Simulation summary

Calculations on the reaction AlHBr2* → AlHBr* + Br* on Al-terminated γ-TiAl(110) with RPBE//rev-vdW-DF2 (remark: this method puts whole depositions too far uphill) yield a Δ<sub>r</sub>E for separately adsorbed species of 0.22 eV.
Calculations on the reaction HBr* → Br* + H* on N-terminated ε-TaN(10-11) with rev-vdW-DF2 (remark: not checked against measurements) yield a Δ<sub>r</sub>E for separately adsorbed species of -2.73 eV.